DFT results

We ran HSE06 on the (11-20) surface of CuCrO2 (R-3m) (ending in CuCrO2 over CuCrO2, from the bulk band edges) and found that its electron affinity is 2.02 eV.

When the (210) face of defect spinel Zn2Ti3O8 (terminated by O over Zn and TiO3, from the bulk band edges) is calculated with HSE06, the electron affinity is 4.01 eV.

We ran r²SCAN+rVV10 on the (110) face of Hg2BeTe3 (No. 36) (terminated by Te over Hg, from the bulk band edges) and found that its electron affinity is 4.19 eV.

We ran r²SCAN+rVV10 on the (11-1) surface of KOH·4H2O (P21/c) (ending in O over KH3, from the bulk band edges) and found that its electron affinity is 1.21 eV.

We ran r²SCAN+rVV10 on the (110) face of C8H6Br2CdN4 (No. 63) (terminated by H over CN (out of CNBr2) and 2 N, from the bulk band edges) and found that its electron affinity is 4.60 eV.

We ran r2SCAN on the (01-12) surface of SrHf4(AsO4)6 (R-3) (ending in As over O, from the bulk band edges) and found that its electron affinity is 2.84 eV.

When the (110) face of CaO2 (No. 33) (terminated by O over O and CaO, from the bulk band edges) is calculated with HSE06, the electron affinity is 0.21 eV.

When the (101) face of ordered MgSn0.5Si0.5P2 (No. 82) (terminated by a half layer of P over Mg, from the bulk band edges) is calculated with r2SCAN, the electron affinity is 3.34 eV.